Calculated properties

Calculations on electrons in SrAg2GeSeS3 [P1] with HSE06+SOC yield a thermopower at 600 K for a doping level of 1e+18 cm⁻³ of -423 μV/K, a thermopower at 600 K for a doping level of 1e+19 cm⁻³ of -235 μV/K and a thermopower at 600 K for a doping level of 1e+20 cm⁻³ of -109 μV/K.